Compound & Symmetry & Case & Functional & Remark & Electron affinity [eV] & measured \\
\hline
BP & - & (110)-oriented slab, roughly 10 Å in thickness, outermost P sites occupied by As & LAK & - & 4.54 & - \\
Cd$_{2}$ZnSSe$_{2}$ (010) & Cm & 4.2 Å thick & GGA-PBE & - & 3.77 & - \\
CsRbI2 & R-3m & (11-20) surface, 8.1 Å film & revPBE & - & 0.96 & - \\
Cu$_{2}$ClI (010) & Pmc2$_{1}$ & 7.0 Å thick & GGA-PBE & - & 3.17 & - \\
wolframite-type ScNbO$_{4}$ (001) & - & 10.1 Å thick & HSE & - & 3.19 & - \\
CsRbO2 & Imm2 & (100) surface, 10.5 Å film & r²SCAN & - & 0.66 & - \\
diaspore (HAlO2) & Pnma & (110) surface, 6.9 Å film & r²SCAN+rVV10 & - & 2.51 & - \\
Al$_{2}$TeSe & - & freestanding sheet & PBEsol+D3(BJ) & doubtful & 3.13 & - \\
ZrO2 & P42/nmc & (100) surface, 3.6 Å film & PBE0@PBE & - & 1.63 & ZrO2 (phase not stated): electron affinity 2.5 eV \\
CdTiCl6 & - & Hf substituting for Ti in a sheet, 1 in 4 & HSE & - & 5.29 & - \\
beta-Sn$_{3}$N$_{4}$ (0001) & - & 3.5 Å thick & vdW-DF & - & 4.87 & - \\
HfZrS4 & C2/m & sheet, 2 layers & HSE06@PBE & - & 4.90 & - \\
GaAlAs$_{2}$ (010) & Cm & 8.0 Å thick & GGA-PBEsol & - & 4.21 & - \\
PtSnMoSe$_{6}$ & R3 & freestanding sheet, 2L & HSEsol & doubtful: the cells may differ in a second way, such as a distortion that only some of them made, so their differences needn't come from the stated change & 5.20 & - \\
4H-SnS2 & P63mc & sheet, 5 layers & HSE06@PBE & doubtful & 5.13 & SnS2 (P-3m1): electron affinity 4.16 eV (single crystal, 300 K, slight surface contamination, possible band bending, XPS and IPES) \\
AlBN$_{2}$ (11$\bar{2}$0) & P3m1 & 8.6 Å thick & PW91 & - & 2.40 & - \\